Simulation summary

| crystal | symmetry | system | method | remark | result |
|---|---|---|---|---|---|
| gas-phase reaction FeCpCl(CO)2 → FeCl(CO)2 + Cp | - | - | PBE0-D3(BJ) | not checked against measurements; a ground state's spin is unsure | bond dissociation enthalpy at 298 K 246.7 kJ/mol; reaction entropy at 298 K and 1 bar 239 J/(mol K) |
| gas-phase dissociation BH3(NCMe) → BH2(NCMe) + H | - | NCMe: acetonitrile | r2SCAN-D4//ωB97X-D3(BJ) | not checked against measurements | bond dissociation energy at 0 K 2.97 eV |
| adsorbate-free Cu(111) | - | C atom (bonded to 2 H, O and C) of intact adsorbed EtOH, coverage 1.14 per nm² | r2SCAN+rVV10 | - | bond length C-H 1.09 Å; bond length C-O 1.45 Å; bond length C-C 1.51 Å; height above the adsorbate-free surface's top heavy atom 3.1 Å |
| the aqueous conversion of [ZnF(H2O)5]⁺ (octahedral, singlet) to [ZnF(H2O)3]⁺ (tetrahedral, singlet) | - | balanced by liquid water | ωB97M-V/SMD//B3LYP-D4 with no outer waters | not checked against measurements | standard Gibbs energy change at 25 °C 14.9 kJ/mol |
| reaction Ru(hfac)(CO)* → Ru(hfac)* + CO* on Ru(0001) | - | hfac: hexafluoroacetylacetonate | rev-vdW-DF2 | this method missed its lab check | activation barrier from the adsorbed reactant 0.32 eV |
| cubic Al1 Ir1 | Pm-3m, #221 | nitrogen atoms inserted at random interstitial positions, 2.8 per 100 lattice sites, begun on the site that a DFT search chose, atoms at rest, averaged over directions | r2SCAN + Kubo-Greenwood on PBEsol geometries | not checked against measurements; over 15% unsure, as the sampled cells differ; the extrapolation to zero broadening is over 20% unsure; spin-orbit coupling, which is left out, would probably raise it; the interstitials may not be on their most stable site; another site could change it twofold or more; many interstitials left their starting site | residual resistivity 60.6 μΩ cm; residual resistivity per defect concentration 21 μΩ cm per % of sites |
| regular network O atom close to the interface of amorphous Al2O3 on amorphous InGaZnO4 | - | 3.2 Å into the amorphous Al2O3 from interface 1, total charge +1, reaction: O-H → H on another O, sought towards the channel's middle | r2SCAN + harmonic transition-state theory | one path at one site in one model; only H's modes are counted; no tunnelling; not checked against measurements | kinetic isotope effect on the forward rate, hydrogen over deuterium (at 125 °C) 3.7; kinetic isotope effect on the forward rate, hydrogen over deuterium (at 400 °C) 2.4 |
| amorphous In-Ga-Zn oxide (In:Ga:Zn = 2:1:1) | - | O atom (bonded to 4 In; 3.99 Å from the defect) at an O vacancy (charge 0; the missing O was bonded to 3 In and 1 Zn; nearest metals Zn at 1.7 Å, In at 2.1 Å, In at 2.1 Å, In at 2.6 Å and In at 3.5 Å) | r2SCAN | not checked against measurements; a learned potential made the glass; with the core hole its sign may differ | initial-state O 1s binding-energy shift (relative to its element's mean in the defect-free film) 0.15 eV; initial-state O 1s binding-energy shift (relative to the same atom without the defect) -0.14 eV |